Calculated properties

| crystal | space group | system | method | result |
|---|---|---|---|---|
| Pd6HgAl | P4/mmm, no. 123 | - | r2SCAN | density 11.70 g/cm³; energy above competing phases 55 meV/atom; cohesive energy 3.94 eV/atom; states at Fermi level 0.57 per eV per atom |
| FeIr | P4/mmm, no. 123 | no spin | r2SCAN | density 16.89 g/cm³; cohesive energy 5.59 eV/atom; states at Fermi level 1.198 per eV per atom |
| Rb2AgTaS4 | Fddd | - | PBE | density 3.87 g/cm³; energy above competing phases -32 meV/atom; cohesive energy 4.13 eV/atom |
| Y3Os | Pnma, no. 62 | - | r2SCAN | formation energy -0.2 eV per atom |